DFT results

NaInGa₂S₄ [I4/m] by DFT (LDA) (remark: doubtful: it includes the strain energy of another functional's geometry) → energy of mixing from InGaS2 and NaGaS2 in the I4/mcm structure 89.06 meV/atom